Computed values

Formula & Space group & System & Method & Remark & p contribution to the site's PAW-sphere spin magnetisation [electrons] \\
\hline
monoclinic HfO2 & P21/c & P on Hf's site, charge 0, spin 1/2, about C1 symmetry, nucleus: O with 1 P at 1.57 Å and 2 Hf at 2.22 to 2.26 Å, 1.57 Å from the atom with the most spin & HSE06 hybrid DFT & this charge is never the stable one & 0.077 \\
α-Al2O3 & R-3c & Cu on Al's site, charge +1, spin 1/2, about C1 symmetry, nucleus: O with 3 Al at 1.87 to 1.99 Å and 1 Cu at 1.92 Å, 1.92 Å from the atom with the most spin & HSE06 hybrid DFT & - & 0.092 \\
hexagonal gallium nitride & - & Va$_{\mathrm{Ga}}$-Va$_{\mathrm{N}}$ pair, charge -1, spin 1/2, about C1 symmetry, nucleus: N with 3 Ga at 1.92 to 1.93 Å, with the most spin & HSE06 hybrid DFT & - & 0.539 \\
quartz (silica) & P3$_2$21, no. 154 & Ga$_{\mathrm{Si}}$-N$_{\mathrm{O}}$ pair, charge +1, spin 1/2, about C1 symmetry, nucleus: N with 1 O at 1.33 Å, 1 Si at 1.82 Å and 1 Ga at 1.95 Å, part of the defect and with the most spin & HSE06 hybrid DFT & - & 0.449 \\
sinoite (disilicon dinitride oxide) & - & Al$_{\mathrm{Si}}$ center, charge 0, spin 1/2, about C1 symmetry, nucleus: O with 2 Si at 1.61 to 1.64 Å, 2.72 Å from the atom with the most spin & HSE06 hybrid DFT & - & 0.024 \\
monoclinic zirconium dioxide & P2$_1$/c, no. 14 & As$_{\mathrm{Zr}}$ center, charge 0, spin 1/2, about C1 symmetry, nucleus: O with 3 Zr at 2.10 to 2.18 Å, 2.62 Å from the atom with the most spin & HSE06 hybrid DFT & this charge is never the stable one & 0.065 \\
beta-silicon nitride & - & Ta$_{\mathrm{i}}$ center, charge +2, spin 3/2, about S6 symmetry, nucleus: N with 3 Si at 1.72 to 1.74 Å, 3.28 Å from the atom with the most spin, mean of 6 alike & HSE06 hybrid DFT & - & 0.012 \\
anatase titanium dioxide & - & Va$_{\mathrm{O}}$-Va$_{\mathrm{Ti}}$ pair, charge -1, spin 1/2, about Cs symmetry, nucleus: O with 3 Ti at 1.93 to 2.00 Å, 2.66 Å from the atom with the most spin, mean of 2 alike & HSE06 hybrid DFT & this charge is never the stable one & 0.036 \\
rutile germania & P4$_2$/mnm, no. 136 & Cu$_{\mathrm{Ge}}$ center, charge -1, spin 1, about D2h symmetry, nucleus: O with 2 Ge at 1.84 to 1.86 Å and 1 Cu at 1.94 Å, 1.94 Å from the atom with the most spin, mean of 4 alike & HSE06 hybrid DFT & - & 0.117 \\
cubic Y2O3 & Ia-3 & N on O's site, charge 0, spin 1/2, about C1 symmetry, nucleus: O with 4 Y at 2.22 to 2.34 Å, 4.6 Å from the atom with the most spin & HSE06 hybrid DFT & - & 0.013 \\
4H-silicon carbide & P6$_3$mc, no. 186 & N$_{\mathrm{C}}$-O$_{\mathrm{C}}$ pair, 4H polytype, charge 0, spin 1/2, on the hexagonal site of C and the quasi-cubic site of C, about Cs symmetry, nucleus: N with 3 Si at 1.78 to 1.79 Å, part of the defect, 2.73 Å from the atom with the most spin & HSE06 hybrid DFT & this charge is never the stable one & 0.035 \\
2H-aluminum nitride & - & As$_{\mathrm{N}}$ center, charge +2, spin 1, about Cs symmetry, nucleus: N with 4 Al at 1.85 to 1.91 Å, 3.13 Å from the atom with the most spin, mean of 2 alike & HSE06 hybrid DFT & - & 0.071 \\
A-lanthana & - & N$_{\mathrm{O}}$-Va$_{\mathrm{La}}$ pair, charge +1, spin 1/2, on the O site with 4 La at a mean 2.39 Å, about C1 symmetry, nucleus: N with 2 O at 1.36 to 1.37 Å and 3 La at 2.96 to 3.26 Å, part of the defect and with the most spin & HSE06 hybrid DFT & - & 0.468 \\
HfZrO4 & Pc & Al on Zr's site, polar orthorhombic phase, Hf and Zr in alternate (001) planes, charge 0, spin 1/2, about C1 symmetry, nucleus: O with 1 Al at 1.99 Å, 1 Zr at 2.04 Å and 1 Hf at 2.15 Å, 2.45 Å from the atom with the most spin & HSE06 hybrid DFT & a lower, rearranged state exists & 0.093 \\